Al8Pt4IrAg (space group P2/m) / rev-vdW-DF2 / volume: 16 Å³/atom
GaFe5Ge2 (space group I4/mmm) / PBEsol / elastic constant C44: 141.4 GPa / Poisson's ratio (Hill average): 0.281 / longitudinal speed of sound in a polycrystal: 6.511 km/s / transverse speed of sound in a polycrystal: 3.595 km/s / elastic Debye temperature: 533.0 K
Ag5HF4 (space group R-3m) / r2SCAN / formation energy: -0.9 eV/atom
Sn3Si2GeN8 (space group Cm), at 10 GPa / PBEsol / static dielectric constant: 18